At the r2SCAN level, monoclinic Fe<sub>3</sub>NiAs<sub>4</sub> (P2<sub>1</sub>/m) shows a volume per atom of 14.1 A^3/atom.

According to PBE, orthorhombic LaBC<sub>7</sub> (Ama2) has a volume per atom of 11.7 A^3/atom.

At the r2SCAN level, cubic Sr<sub>2</sub>YNbO<sub>6</sub> (Fm-3m) shows a volumetric mass density of 5.18 g cm⁻³, a signed distance to the hull of all other phases (positive above) of 69 meV per atom and a cohesive energy of the solid of 6.44 eV atom⁻¹.

According to PBE, CeIr3Al2 (P6/mmm) has a volume per atom of 17.4 A^3/atom.

At the r2SCAN+rVV10 level, orthorhombic CaBiO<sub>2</sub>Br (Cmcm) shows a volumetric mass density of 6.18 g cm⁻³.

According to r2SCAN+rVV10, Ba4La2SiTe5 (P-3m1) has a volumetric mass density of 5.29 g cm⁻³, a signed distance to the hull of all other phases (positive above) of 49 meV per atom and a cohesive energy of the solid of 4.71 eV atom⁻¹.

At the HSE06 level, delafossite CuNbN<sub>2</sub> shows a theoretical direct band gap of 1.56 eV and a volumetric mass density of 6.21 g cm⁻³.

According to PBE linear response, orthorhombic Mn<sub>3</sub>Bi<sub>2</sub> (Ibam) (transition: Curie) has a Curie-Weiss temperature from linear response of -645 K.

At the r2SCAN level, tetragonal HfMo<sub>2</sub>N (P4/nmm) shows a bulk modulus K of 265 GPa.

At the HSE06 level, monoclinic LiAsO<sub>2</sub> (C2/c) shows a theoretical band gap of 5.13 eV.

According to r2SCAN+U+rVV10, monoclinic Li<sub>3</sub>TiCl<sub>6</sub> (C2/m) (remark: the magnetic order is undecided) has a net magnetic moment μ of 0.10 μ_B/atom.

According to r2SCAN+rVV10, BaTh2O2N2 (R-3m, No. 166) has a volume per atom of 17.4 A^3/atom.

At the r2SCAN level, cubic Ru<sub>2</sub>SiS<sub>4</sub> (Fd-3m) shows a net magnetic moment μ of 0.00 μ_B/atom.

At the r2SCAN level, SrCa2H4Te (P3m1) shows a volume per atom of 19.5 A^3/atom.

According to r2SCAN, tetragonal CaSiN<sub>2</sub> (I-42d) has a volumetric mass density of 3.33 g cm⁻³, a signed distance to the hull of all other phases (positive above) of -50 meV per atom and a cohesive energy of the solid of 5.51 eV atom⁻¹.

At the r2SCAN+rVV10 level, trigonal PbCdO<sub>2</sub> (P3<sub>1</sub>21) shows a net magnetic moment μ of 0.00 μ_B/atom.